Calculated properties

## IrPtSn4 (space group P4/mmm)
DFT-LDA results
remark: doubtful: it includes the strain energy of another functional's geometry
energy of mixing from PtSn2 and IrSn2 in the Fm-3m structure: -28.08 meV/atom

## IrPt3Sn8 (space group Pm-3m)
DFT-LDA results
remark: doubtful: it includes the strain energy of another functional's geometry
energy of mixing from PtSn2 and IrSn2 in the Fm-3m structure: -16.66 meV/atom